First-principles data

compound  space group  case  method  remark  substitutional energy [eV]
Al$_2$B$_3$As$_5$  Cm, No. 8  substitutional S impurity at the As site (site 4 of 5), 1 in 15  SevenNet-0 (machine-learned potential)  -  0.29
MoTaS$_2$Se$_2$  P3m1, No. 156  substitutional As impurity at the S site (next to 3 Mo), under -1.5% of biaxial strain in the (0001) plane, 1 in 8  rev-vdW-DF2  doubtful: it includes the strain energy of another functional's geometry  2.08
ordered W$_{0.5}$Mo$_{0.5}$S$_{1.5}$Te$_{0.5}$  P3m1, No. 156  substitutional Bi impurity at the Te site, 1 in 4  optB88-vdW  doubtful: it includes the strain energy of another functional's geometry  1.31
CrSb2  Pnnm  Sn substituting for Sb, 1 in 16  vdW-DF-cx  not the ground state; doubtful: it includes the strain energy of another functional's geometry  0.22